DFT results

[r2SCAN+rVV10] Bi2O2S (space group Amm2): V/N = 19 Å³ per atom
[r²SCAN] ScAuGa (space group Pnma, no. 62): shear modulus of elasticity = 52 GPa, E-modulus = 135 GPa
[HSEsol] Na2CdGeS4 (space group I-4): calculated min. direct gap = 3.42 eV, crystal density = 3.06 g cm⁻³, energy above the lowest-energy combination of other phases = 13 meV atom⁻¹
[r2SCAN+rVV10] LaPt2Ge (space group P63/mmc, no. 194): formation energy per atom = -0.9 eV per atom
[r²SCAN] high-temperature cubic perchlorate of potash: net spin moment = 0.0 μB/atom
[r2SCAN+rVV10] Be7BP3 (space group R3m, no. 160): calculated band gap = 0.3 eV
[HSEsol] RaAg2S2 (space group I4/mmm, no. 139): formation energy per atom = -1.0 eV per atom
[r²SCAN] Zr2NiAs (space group Pmmn, no. 59): crystal density = 7.45 g cm⁻³, energy above the lowest-energy combination of other phases = 5 meV atom⁻¹, cohesive energy = 5.65 eV per atom, DOS at the Fermi level = 0.56 per eV per atom
[r2SCAN+D4] AsSeS (space group P21/c): formation energy per atom = -0.1 eV per atom
[r2SCAN+U+rVV10] CoP2I6 (space group C2/c, no. 15): largest local moment = 2.45 Bohr magnetons, magnetization = 0.00 T, FM stabilisation energy against the most favourable competing order = -10 meV per magnetic atom
[r2SCAN+rVV10] Bi2TeBr (space group R-3m, no. 166): crystal density = 7.25 g cm⁻³, energy above the lowest-energy combination of other phases = 22 meV atom⁻¹, cohesive energy = 2.66 eV per atom, DOS at the Fermi level = 0.03 per eV per atom
[r2SCAN+rVV10] Cd2AsBr2 (space group P21/c, no. 14): V/N = 27 Å³ per atom